DFT results

interstitial H in amorphous Ga-Zn-O with an Ga/Zn atomic ratio of 1/5, 150-atom model no. 7 by HISS + transition-state theory with r²SCAN prefactors (remark: a learned potential made the glass; the activation energy is too high, to judge by measurements) -> Arrhenius activation energy of the defect diffusivity (q = +1, 100–400 °C) 1.51 eV, Arrhenius pre-exponential of the diffusivity as log10(D0 in cm²/s), q = +1, T = 100–400 °C -1.0
interstitial H in amorphous In-Ga-Zn-O with an In:Ga:Zn atomic ratio of 3:2:1, mean over samples by HISS + transition-state theory with r²SCAN prefactors (remark: a learned potential made the glass; the activation energy is too high, to judge by measurements) -> Arrhenius activation energy of the defect diffusivity (q = +1, 100–400 °C) 1.30 eV
an O vacancy in amorphous In-Zn oxide (In:Zn = 1:5), 150-atom sample no. 3 by HSE06 + transition-state theory with r²SCAN prefactors (remark: a learned potential made the glass; not checked against measurements; corrected for the glass's own relaxation; a lower path may be missing) -> Arrhenius activation energy of the defect diffusivity (q = +2, 100–400 °C) 1.16 eV, Arrhenius pre-exponential of the diffusivity as log10(D0 in cm²/s), q = +2, T = 100–400 °C -1.5
interstitial H in amorphous In-Sn-Zn-O with an In:Sn:Zn atomic ratio of 3:1:2, 145-atom model no. 4 by DD-PBE0 + transition-state theory with r²SCAN prefactors (remark: a learned potential made the glass; the activation energy is too high, to judge by measurements) -> Arrhenius activation energy of the defect diffusivity (q = +1, 100–400 °C) 1.08 eV, Arrhenius pre-exponential of the diffusivity as log10(D0 in cm²/s), q = +1, T = 100–400 °C -2.1
interstitial H in amorphous In-Zn-O with an In/Zn atomic ratio of 1/2, 156-atom model no. 2 by HISS + transition-state theory with r²SCAN prefactors (remark: a learned potential made the glass; the activation energy is too high, to judge by measurements; corrected for the glass's own relaxation) -> Arrhenius activation energy of the defect diffusivity (q = +1, 100–400 °C) 1.42 eV, Arrhenius pre-exponential of the diffusivity as log10(D0 in cm²/s), q = +1, T = 100–400 °C -0.8
interstitial H in amorphous In-Zn oxide (In:Zn = 2:1), 168-atom sample no. 7 by HSE06 + transition-state theory with r²SCAN prefactors (remark: a learned potential made the glass; the activation energy is too high, to judge by measurements) -> Arrhenius activation energy of the defect diffusivity (q = +1, 100–400 °C) 1.21 eV, Arrhenius pre-exponential of the diffusivity as log10(D0 in cm²/s), q = +1, T = 100–400 °C -1.8
O-site vacancy in amorphous quaternary In–Ga–Zn–O, In:Ga:Zn = 4:1:1, 174-atom model no. 4 by r²SCAN + transition-state theory (remark: a learned potential made the glass; not checked against measurements; corrected for the glass's own relaxation) -> Arrhenius activation energy of the defect diffusivity (q = +2, 100–400 °C) 1.18 eV, Arrhenius pre-exponential of the diffusivity as log10(D0 in cm²/s), q = +2, T = 100–400 °C -0.9
interstitial H in amorphous In-Ga-Zn oxide (In:Ga:Zn = 1:1:4), mean over samples by HSE06 + transition-state theory with r²SCAN prefactors (remark: a learned potential made the glass; the activation energy is too high, to judge by measurements) -> Arrhenius activation energy of the defect diffusivity (q = +1, 100–400 °C) 1.17 eV
interstitial hydrogen in amorphous InGaZnO₄ quenched at 270 K/ps, 168-atom model no. 4 by HISS + transition-state theory with r²SCAN prefactors (remark: a learned potential made the glass; the activation energy is too high, to judge by measurements) -> Arrhenius activation energy of the defect diffusivity (q = +1, 100–400 °C) 1.49 eV, Arrhenius pre-exponential of the diffusivity as log10(D0 in cm²/s), q = +1, T = 100–400 °C -1.8
an O vacancy in amorphous In-Ga-Zn oxide (In:Ga:Zn = 5:1:3), 168-atom sample no. 6 by HSE06 (relaxed in HSE06) + transition-state theory with r²SCAN prefactors (remark: a learned potential made the glass; not checked against measurements) -> Arrhenius activation energy of the defect diffusivity (q = +2, 100–400 °C) 1.29 eV, Arrhenius pre-exponential of the diffusivity as log10(D0 in cm²/s), q = +2, T = 100–400 °C 0.1
an O vacancy in amorphous In-Ga-Zn oxide (In:Ga:Zn = 1:4:1), 174-atom sample no. 8 by DD-PBE0 + transition-state theory with r²SCAN prefactors (remark: a learned potential made the glass; not checked against measurements) -> Arrhenius activation energy of the defect diffusivity (q = +2, 100–400 °C) 1.38 eV, Arrhenius pre-exponential of the diffusivity as log10(D0 in cm²/s), q = +2, T = 100–400 °C -1.1
interstitial H in amorphous In-Ga-O with an In/Ga atomic ratio of 1/5, 180-atom model no. 5 by DD-PBE0 + transition-state theory with r²SCAN prefactors (remark: a learned potential made the glass; the activation energy is too high, to judge by measurements) -> Arrhenius activation energy of the defect diffusivity (q = +1, 100–400 °C) 1.28 eV, Arrhenius pre-exponential of the diffusivity as log10(D0 in cm²/s), q = +1, T = 100–400 °C -1.1
interstitial H in amorphous Ga-Zn-O with an Ga/Zn atomic ratio of 5/1, 174-atom model no. 5 by HSE06 (relaxed in HSE06) + transition-state theory with r²SCAN prefactors (remark: a learned potential made the glass; the activation energy is too high, to judge by measurements) -> Arrhenius activation energy of the defect diffusivity (q = +1, 100–400 °C) 1.13 eV, Arrhenius pre-exponential of the diffusivity as log10(D0 in cm²/s), q = +1, T = 100–400 °C -2.0
interstitial H in amorphous Ga-Zn-O with an Ga/Zn atomic ratio of 1/1, 162-atom model no. 7 by DD-PBE0 + transition-state theory with r²SCAN prefactors (remark: a learned potential made the glass; the activation energy is too high, to judge by measurements) -> Arrhenius activation energy of the defect diffusivity (q = +1, 100–400 °C) 1.33 eV, Arrhenius pre-exponential of the diffusivity as log10(D0 in cm²/s), q = +1, T = 100–400 °C -1.2
interstitial H in amorphous In-Ga-Zn-O with an In:Ga:Zn atomic ratio of 1:3:6, 154-atom model no. 4 by HISS + transition-state theory with r²SCAN prefactors (remark: a learned potential made the glass; the activation energy is too high, to judge by measurements) -> Arrhenius activation energy of the defect diffusivity (q = +1, 100–400 °C) 1.21 eV, Arrhenius pre-exponential of the diffusivity as log10(D0 in cm²/s), q = +1, T = 100–400 °C -1.0
an O vacancy in amorphous In-Ga-Zn oxide (In:Ga:Zn = 3:1:1), 168-atom sample no. 1 by HSE06 (relaxed in HSE06) + transition-state theory with r²SCAN prefactors (remark: a learned potential made the glass; not checked against measurements) -> Arrhenius activation energy of the defect diffusivity (q = +2, 100–400 °C) 1.40 eV, Arrhenius pre-exponential of the diffusivity as log10(D0 in cm²/s), q = +2, T = 100–400 °C -0.6